DFT results

chalcopyrite MgSiP2
functional: r²SCAN
unit-cell parameter a: 5.713 Å
c-axis length: 10.18 Å
mass per unit volume: 2.285 g cm⁻³
mean distance to the closest neighbouring atom: 2.323 Å
shortest Mg nearest-neighbour distance: 2.541 Å
longest Mg bond length in the first coordination shell: 2.541 Å
experiment: a = 5.718 Å (chalcopyrite, 298 K), density = 2.29 g/cm³ (chalcopyrite, from lattice constants)

calcium magnesium oxide (Ca3MgO) in Pm-3m, cell parameters taken from Ba3MgO
functional: HISS
DOS within ~0.2 eV of E_F: 0.389 states/eV per atom

Nb6SbAl in Pm-3, on the lattice of Nb6WAl
functional: HSE
DOS within ~0.2 eV of E_F: 1.038 states/eV per atom

TiIr2In in Fm-3m
functional: GAM
volume: 16.1 Å³ per atom

Ru-Rh-Au compound RuRhAu2 in I-4m2
functional: LDA
volume: 15.0 Å³ per atom

gallium bromide (GaBr) in Cmcm
functional: PBEsol0
calculated E_g: 1.51 eV

indium tin lead antimonide (In3Sn2PbSb3) in R3
functional: HSE
longitudinal sound velocity v_l (polycrystalline): 2.850 km s⁻¹
polycrystalline shear wave velocity: 1.590 km s⁻¹
Θ_D (elastic): 170.0 K

In5GaAsPSb4 in Cm
functional: r²SCAN
mass per unit volume: 5.471 g cm⁻³
mean distance to the closest neighbouring atom: 2.646 Å
unit-cell parameter a: 19.36 Å
b-axis lattice constant: 4.456 Å
c-axis length: 8.938 Å
interaxial angle β in the conventional cell: 103.3 °